DFT results

iron monosilicide (space group C2/m), (201) surface plane / r2SCAN / γ_surf 1.91 J/m2
Ti5C4O2 (space group P-3m1), (0001) surface plane / r2SCAN / vacuum work function 5.97 eV
CuZn2Al3O8 (copper zinc aluminum oxide) (space group R-3m) / r2SCAN / incompressibility 205 GPa
CaCu2O4 (calcium copper oxide) (space group Ibam) / r2SCAN / crystallographic density D_x 4.44 g cm⁻³ / energy relative to competing phases 66 meV per atom / E_coh 4.47 eV per atom
Hf3TaC4 (hafnium tantalum carbide) (space group R-3m) / r2SCAN / modulus of rigidity 213 GPa / Young's modulus 504 GPa
ScCo3B (scandium cobalt boride) (space group Pm-3m), (111) surface plane / RPBE / RPBE adsorption energy of N -1.70 eV
LiCdGaO3 (space group R-3m) / HSE06 / computed min. direct gap 3.20 eV / computed energy gap including spin-orbit interaction 3.05 eV
Sc2B2Cl (space group P6_3/mmc) / r2SCAN / net magnetization 0.00 μ_B/atom
VO2(M1) (space group P21/c), no spin / r2SCAN / crystallographic density D_x 4.74 g cm⁻³ / E_coh 6.02 eV per atom [lab value: VO2 (monoclinic, P21/c): cohesive energy = 5.9241 eV per atom (0 K); VO2 (monoclinic, P21/c): density = 4.65 g/cm³ (X-ray density)]
Li2Hg3Cd6SnTe4Se8 (space group P-4), (001) surface / r²SCAN+rVV10 / γ_surf 0.34 J/m2
AgIn3Se5 (silver indium selenide) (space group Cm) / r²SCAN+rVV10 / modulus of rigidity 13 GPa / Young's modulus 36 GPa
intermetallic Cs2Pt2In (space group Ibam), (110) surface plane / r²SCAN+rVV10 / vacuum work function 1.70 eV
HfV2O6 (hafnium vanadium oxide) (space group C2/m) / HSE06 / computed band gap 2.97 eV
Co2SiP5 (space group C2/m) / r2SCAN / cell volume per atom 14.5 Å3/atom
Al2LiO2N (space group Pnnm) / r²SCAN+rVV10 / cell volume per atom 10.1 Å3/atom
AcWN3 (actinium tungsten nitride) (space group R3c) / DD-RSH-CAM with spin-orbit coupling / computed smallest vertical gap relative to the band gap E_g, both from DD-RSH-CAM 0.12 eV
Hf4Mn7Bi4 (space group P-3m1) / r2SCAN / net magnetization 0.00 μ_B/atom
La4Al3O10 (lanthanum aluminum oxide) (space group I4/mmm) / r2SCAN / mean surface energy of the equilibrium morphology 1.22 J/m2 / degree of flatness of the equilibrium particle shape 1.32 / elongation of the equilibrium crystal shape 1 / equilibrium morphology sphericity 0.92 / E_f of a 5 nm nanoparticle -3.406 eV per atom
Li10BaLa4Al4SiO20 (space group Cm), (42-3) surface / r2SCAN / γ_surf 1.29 J/m2
V7NbAg7GdO8F32 (space group P1) / r²SCANh / cell volume per atom 13.1 Å3/atom
NaLiBi2Se4 (space group R3m) / r²SCAN+rVV10 / net magnetization 0.00 μ_B/atom
MoNb2CN2 (space group Pmm2), Cu in dilute solid solution / r2SCAN / copper heat of solution 2.44 eV / enthalpy of solution of Cu at saturation 2.44 eV / misfit volume of Cu -2.3 Å^3 / heat of solution at saturation minus that from the element 0.00 eV
Sr4As2S (space group I-42d) / r²SCAN+rVV10 / formation energy -1.68 eV per atom
ordered Mg0.25Zn0.75Se (space group I-42m) / r²SCAN+rVV10 / incompressibility 63 GPa